Simulation summary

compound, symmetry, case, theory, remark, result, lab value
ordered Ga0.5Al0.5Sb, Pmm2, "neutral Al on the Sb site (site 1 of 6), 24-atom cell", GGA-PBEsol, -, theoretical largest eigenvalue gap in the neighborhood of the Fermi level 0.312 eV; theoretical E_LUMO − E_HOMO 0.000 eV, -
Pb5CdSe3Te3, Pmm2, -, HSEsol, -, theoretical largest eigenvalue gap in the neighborhood of the Fermi level 0.798 eV; theoretical E_LUMO − E_HOMO 0.798 eV, -
Bi2Sb4SeTe8, -, two-dimensional crystal, HSE, -, theoretical largest eigenvalue gap in the neighborhood of the Fermi level 1.127 eV; theoretical E_LUMO − E_HOMO 1.127 eV, -
Ga4Al2N5P, R3, -, DSH, -, theoretical largest eigenvalue gap in the neighborhood of the Fermi level 3.222 eV; theoretical E_LUMO − E_HOMO 3.222 eV, -
MgCd2SSe2, Imm2, "As replacing Se, 1 in 10", PBE0-1/3, -, theoretical largest eigenvalue gap in the neighborhood of the Fermi level 2.195 eV; theoretical E_LUMO − E_HOMO 2.195 eV; net spin magnetization integrated over the cell 1 μ_B; maximum spin magnetic moment on a single atom 0.407 μ_B, -
PbFe2P4O14, P-1, -, DD-RSH-CAM, not the ground state, theoretical largest eigenvalue gap in the neighborhood of the Fermi level 6.236 eV; theoretical E_LUMO − E_HOMO 6.236 eV; maximum spin magnetic moment on a single atom 4.449 μ_B, -
BaGaBO3F2, P63/m, -, DD-RSH-CAM, -, theoretical largest eigenvalue gap in the neighborhood of the Fermi level 9.802 eV; theoretical E_LUMO − E_HOMO 9.802 eV, -
Hf2CN4, P-3m1, -, HSE, -, theoretical largest eigenvalue gap in the neighborhood of the Fermi level 3.532 eV; theoretical E_LUMO − E_HOMO 3.532 eV, -
pyrochlore Ca2Nb2O7, -, -, HSE, -, theoretical largest eigenvalue gap in the neighborhood of the Fermi level 2.910 eV; theoretical E_LUMO − E_HOMO 2.910 eV, Ca2Nb2O7 (phase not stated): band gap 4.3 eV (powder)
BeAg2GeSe4, I-4, "Cl replacing Se, 1 in 16", RS-DDH, -, theoretical largest eigenvalue gap in the neighborhood of the Fermi level 0.844 eV; theoretical E_LUMO − E_HOMO 0.844 eV; net spin magnetization integrated over the cell 1 μ_B; maximum spin magnetic moment on a single atom 0.224 μ_B, -
Rb4SSe, R-3m, -, mTASK, -, theoretical largest eigenvalue gap in the neighborhood of the Fermi level 5.514 eV; theoretical E_LUMO − E_HOMO 5.514 eV, -
Cd3SSe2, P3m1, -, optB86b-vdW, -, theoretical largest eigenvalue gap in the neighborhood of the Fermi level 0.472 eV; theoretical E_LUMO − E_HOMO 0.472 eV, -